## luzonite-type Ga0.75Al0.25As, gadolinium on the aluminum site, atomically ordered alloy
r²SCAN results
Bader charge on Gd for defect charge state q = 0: 1.66 e